First-principles data

We ran DFT-HSE06 on a B–Al defect pair (B_Si–Al_Si) in sinoite (Si2N2O) (charge +1, spin 3/2, about C1 symmetry, nucleus: N with 2 Si at 1.77 Å and 1 Al at 1.90 Å, 2.99 Å from the atom with the most spin) and found that its ¹⁴N HFC principal value A_ii (lowest in magnitude) is -4.01 MHz, its intermediate-magnitude principal value of the ¹⁴N hyperfine tensor is -4.18 MHz, its ¹⁴N HFC tensor principal value of greatest magnitude is 32.1 MHz and its core spin-polarisation contribution to the ¹⁴N Fermi contact term is -11.9 MHz.

We ran DFT-HSE06 on a-La2O3/a-HfO2 interface with a nearby oxygen vacancy (site in the amorphous HfO2 film, 3.2 Å off interface 2, CN = 3 (Hf), electron chemical potential at the a-La2O3 VBM, with respect to O2 molecules) (remark: one site in one model; not converged with the cell's size; a lower structure may be missing; not checked against measurements) and found that its defect formation energy in charge state +2 is -0.74 eV.